Simulation summary

## In3AlO6 in #148
r2SCAN+rVV10 results
volume per atom: 12 Å3/atom

## ScWO4 in P-1
DFT-r2SCAN results
volume per atom: 11 Å3/atom